Simulation summary

crystal & case & functional & remark & result \\
\hline
OH-covered a-SiO$_2$ with 4.1 OH nm⁻² & reaction O-H* + SiH4 → O-SiH3* + H2 (first ligand exchange), 1.45 nm² slab cell & transition-state theory on ωB97M-V//r²SCAN+rVV10 with a CCSD(T) cluster correction & r2SCAN+rVV10 missed its lab check on barriers; one patch of a glass that a learned potential made & log₁₀ of the rate of crossing the barrier from the gas, per free site, in s⁻¹, at p = 1 Torr and T = 100 °C -17.0; log₁₀ of the rate of crossing the barrier from the gas, per free site, in s⁻¹, at p = 1 Torr and T = 200 °C -13.0; log₁₀ of the rate of crossing the barrier from the gas, per free site, in s⁻¹, at p = 1 Torr and T = 300 °C -10.4; log₁₀ of the rate of crossing the barrier from the gas, per free site, in s⁻¹, at p = 1 Torr and T = 400 °C -8.5; log10(k/s⁻¹) from the adsorbed state at 100 °C -12.1; log10(k/s⁻¹) from the adsorbed state at 200 °C -7.2 \\
surface reaction Si(CH$_3$)(OC(CF$_3$)(CHC(CF$_3$)(O)))(ads) → SiOC(CF$_3$)(CHC(CF$_3$)(O))(ads) + CH$_3$(ads) on Ir(111) & - & harmonic transition-state theory on rev-vdW-DF2 & this method missed its lab check on barriers & log10(k$_1$/s⁻¹), forward step, T = 200 °C -0.1; log10(k$_1$/s⁻¹), forward step, T = 300 °C 2.3; log10(k$_1$/s⁻¹), forward step, T = 400 °C 4.0; log10(k$_{rev}$/s⁻¹) at 300 °C, per site at unit coverages 7.9 \\
elementary step Ta(NH$_2$)(HF)(ad) → Ta(NH$_2$)(ad) + HF(ad) on ε-TaN(10$\bar{1}$1) terminated by N atoms & - & rev-vdW-DF2 & this method missed its lab check; freeing the products takes more than this barrier; a reactant or product has no intact minimum & activation energy (E$_a$) relative to the adsorbed reactant state 0.21 eV \\
oxygen vacancy in amorphous gallium–zinc oxide (Ga:Zn atomic ratio 1:5) & E$_F$ at the CBM, referenced to ½O$_2$ & DD-PBE0 & a learned potential made the glass; not checked against measurements & inter-sample standard deviation of the lowest formation energy plus the long-range migration barrier, charge state +2 0.36 eV \\
free pair of neutral sulfur and xenon atoms & lowest-lying state found, central collision (b = 0), energy in the centre-of-mass frame & scalar-relativistic Hartree-Fock & not checked against measurements & minimum interatomic separation R$_{min}$ in a collision at 1 eV 2.727 angstrom; minimum interatomic separation R$_{min}$ in a collision at 3 eV 2.113 angstrom; minimum interatomic separation R$_{min}$ in a collision at 10 eV 1.736 angstrom; minimum interatomic separation R$_{min}$ in a collision at 30 eV 1.459 angstrom; minimum interatomic separation R$_{min}$ in a collision at 100 eV 1.146 angstrom; minimum interatomic separation R$_{min}$ in a collision at 300 eV 0.848 angstrom \\
atomic I adsorbed on Si-terminated NiSi2(111) & - & rev-vdW-DF2 & this method missed its lab check on binding energies & free energy of adsorption with harmonic vibrational contributions at 200 °C and 10 Pa -1.53 eV; free energy of adsorption with harmonic vibrational contributions at 300 °C and 10 Pa -1.32 eV; free energy of adsorption with harmonic vibrational contributions at 400 °C and 10 Pa -1.12 eV \\
titanium-doped HfO$_2$ in the polar Pca2_1 phase, Ti on 6.25% of cation sites & Hf$_{30}$Ti$_2$O$_{64}$ SQS (one configuration), (111) film strained biaxially by +1%, collective polarization reversal, anions crossing the cation planes, Pbcm-mediated & DFT (LDA) & the same calculation in r2SCAN+rVV10 missed its lab check; real films switch at far lower fields & forward intrinsic coercive field (maximum-slope estimate from the switching path) 17.6 MV/cm; intrinsic coercive field from max. dE/dP along the path, backward switching 18.6 MV/cm \\
reactant complex (RC) for the ligand-exchange reaction MoO$_2$I$_2$ + Al(CH$_3$)$_3$ → MoO$_2$(CH$_3$)I + Al(CH$_3$)$_2$I in the gas phase & multiplicity: singlet & ωB97X-D3(BJ) & - & Al–I distance (bond formed in the reaction) 4.89 angstrom; MBO of the Al–I bond that forms in the reaction 0.00 \\